The reaction C2H5S2* → C2H4S + SH* at a full inhibitor layer of 1,2-ethanedithiol (bound by ethanedithiol → C2H5S2* + ½ H2; 6.1 per nm²) on clean (111) surface of copper (supercell area of 1.48 nm²) was studied in r2SCAN+rVV10 (remark: this method missed its lab check on layers' densities and losses), where its reaction energy before product desorption equals 1.04 eV, its reaction energy to the separated products equals 1.53 eV and its product desorption energy equals 0.49 eV.

Within HSE06-D3(BJ)//r2SCAN+rVV10, the reaction C3H3N2* + H* → imidazole at a full inhibitor layer of imidazole (bound by imidazole + OH* → C3H3N2* + H2O; 3.3 per nm²) on amorphous HfO<sub>2</sub> film surface with an areal OH density of 6.7/nm² (supercell area of 1.19 nm²) (remark: r2SCAN+rVV10 missed its lab check on layers' densities and losses; one patch of a glass that a learned potential made; other bonds change too) is found to have a reaction energy before product desorption of -0.14 eV, a reaction energy to the separated products of 1.92 eV and a product desorption energy of 2.06 eV.

Within optB88-vdW//r2SCAN+rVV10, the reaction O-H* + Ir(MeCp)(chd) → O-Ir(chd)* + MeCpH (Ir(MeCp)(chd) = (1,3-cyclohexadiene)(methylcyclopentadienyl)iridium) on amorphous SiO<sub>2</sub> film surface with an areal OH density of 4.1/nm² (supercell area of 1.45 nm²) (remark: not checked against measurements; one patch of a glass that a learned potential made; the slab has a lower form) is found to have a ΔE<sub>rxn</sub> (separated reactants → adsorbed products) of -0.80 eV, a reaction energy from the separated reactants to the separated products of 0.62 eV and a product desorption energy of 1.42 eV.

The reaction CoCp2 → Co(C5H5)* + C5H5* (CoCp2 = bis(cyclopentadienyl)cobalt) on bare TiN(100) (1.16 nm² cell) was studied in optB88-vdW//r2SCAN+rVV10 (remark: not checked against measurements; a structure isn't fully relaxed; its electronic state is in doubt), where its reaction energy to the adsorbed products relative to the separated reactants (annealed surface) equals -2.84 eV.

The reaction AlHMe2 → AlHMe* + Me* (AlHMe2 = hydridodimethylaluminium) on clean (0001) surface of ruthenium (supercell area of 1.01 nm²) was studied in optB88-vdW//r2SCAN+rVV10 (remark: not checked against measurements; other bonds change too), where its reaction energy to the adsorbed products relative to the separated reactants (annealed surface) equals -3.10 eV.

Within r2SCAN+rVV10, the reaction MoOF4 → MoF4* + O* at a full inhibitor layer of butanethiol (bound by BuSH → C4H9S* + ½ H2; 6.1 per nm²) on bare W(110) (1.48 nm² cell) (remark: not checked against measurements; the inhibitors move aside, over an unknown barrier) is found to have a ΔE<sub>rxn</sub> (separated reactants → adsorbed products) of -2.27 eV.

Within optB88-vdW//r2SCAN+rVV10, the reaction Si-H* + Mo(NtBu)2(NMe2)2 → Si-NMe2* + MoH(NtBu)2(NMe2) (Mo(NtBu)2(NMe2)2 = bis(tert-butylimido)bis(dimethylamido)molybdenum) on H-passivated Si(100)-2×1 with each dimer atom bonded to one H (supercell area of 2.36 nm²) (remark: not checked against measurements) is found to have a ΔE<sub>rxn</sub> (separated reactants → adsorbed products) of -0.61 eV, a reaction energy from the separated reactants to the separated products of 0.04 eV and a product desorption energy of 0.65 eV.